Computed values

crystal	space group	functional	⟨dNN⟩ (Lu site, 6-fold coordination) [angstrom]
LuNbO4	C2/m, no. 12	DFT (r2SCAN)	2.214